barium titanate in Amm2, no. 38, V_Ba⁰ defect, under +2.4% of biaxial strain in the (001) plane, 30-atom cell
functional: r²SCAN
remark: doubtful
net magnetic moment of the simulation cell (spin only): 2 μ_B
maximum atom-resolved spin moment: 0.175 μ_B

SiGe in Cc, P substituting for Si (next to 3 Ge and 1 Si), 16.7% P
functional: GGA-PBEsol
a-axis lattice constant: 11.76 Å
b lattice parameter: 6.837 Å
c lattice constant: 6.357 Å
average distance from the impurity site to the 4 nearest atoms: 2.380 Å
change in cell volume per atom: -0.509 %

HZO(010) in Pc, no. 7, 5.0 Å film
functional: BLYP
E_vac − E_CBM: 3.6 eV

LiBi in P4/mmm, (110) surface, 11.8 Å film
functional: r²SCAN
γ_surf: 0.3 J m⁻²

zinc-blende cadmium sulfide(110), 4.2 Å film
functional: DFT-LDA
remark: doubtful: it includes the strain energy of another functional's geometry
γ_surf: 0.4 J m⁻²

NiPdAl₄O₈ in F4̄3m, no. 216
functional: GGA-PBEsol
spin polarization near EF: -19.42 %

La₂ScAlO₆ in Cm, no. 8
functional: MS2
remark: doubtful: it includes the strain energy of another functional's geometry
energy relative to the composition-weighted average of LaScO₃ and LaAlO₃ in their C2/m forms: 21.19 meV atom⁻¹

Zn4Te3S in P-43m
functional: GGA-PBEsol
remark: doubtful
mean electronic dielectric constant ε∞: 8.542
mean long-wavelength refractive index: 2.923

BaSrZr₂O₆ in Amm2, no. 38
functional: HSE
theoretical energy band gap: 4.8 eV

WMoTe₄ in Cm, no. 8
functional: r2SCAN+D3(BJ)
remark: doubtful
me*: 0.53 mₑ

Hf₂ZrTi₂S₁₀ in C2, no. 5
functional: MACE-MPA-0+D3(BJ) (machine-learned potential)
Voigt–Reuss–Hill shear modulus: 26.07 GPa
Hill Young's modulus EH: 65.35 GPa

PdTa2Se5, sheet
functional: GGA-PBE
workfunction: 5.0 eV